crystal & space group & case & method & result \\
\hline
Pd4Au5 & Immm & - & EAM (force field) & bulk modulus 176 GPa \\
(100) Ag2GaBO4 surface & I-4, No. 82 & 12.1 Å thick film & HSE03 & calculated smallest direct gap 2.065 eV \\
HfTi2SiO8 & Cmm2, No. 35 & - & r2SCAN+D3(BJ) & volume 10 Å³ per atom \\
La2NTe & P4/nmm & (001) surface, 9.3 Å film & WC & work function 1.5 eV \\